Simulation summary

Compound & Space group & Theory & Remark & Result \\
\hline
AuBe5-type ZrNi5 & - & GGA-PBE & doubtful & net magnetic moment μ 0.10 μB per atom \\
In7CCl12 & R-3, rhombohedral & PET-MAD-S 1.6 (machine-learned potential) & - & lowest zone-center optical phonon frequency (negative if imaginary) -222.0 cm⁻¹ \\